DFT results

We ran r²SCAN+rVV10 on tBuOH adsorbed on α-quartz SiO2(0001) with 9.7 geminal silanols per nm² (molecularly adsorbed at 0.70 per nm²) and found that its deformation energy of the surface is 0.33 eV, its deformation energy of the adsorbate is 0.02 eV, its interaction energy of the deformed adsorbate and surface is -1.11 eV and its nonlocal dispersion term of the adsorption energy is -0.22 eV.
We ran r²SCAN on an In atom (bonded to 4 O; to 5 O without the defect; 3.44 Å from the defect) at interstitial H (charge +1; as a hydroxyl; nearest metals Zn at 2.2 Å, Ga at 2.5 Å, Ga at 2.8 Å, Zn at 2.8 Å and In at 3.0 Å) in amorphous oxide with a metal composition of In:Ga:Zn = 3:1:2 (remark: not checked against measurements; a learned potential made the glass; without the cell's charged background, about 0.2 eV higher per unit of positive charge; with the core hole its sign may differ) and found that its initial-state In 1s binding-energy shift (relative to its element's mean in the defect-free film) is 0.58 eV and its initial-state In 1s binding-energy shift (relative to the same atom without the defect) is 0.16 eV.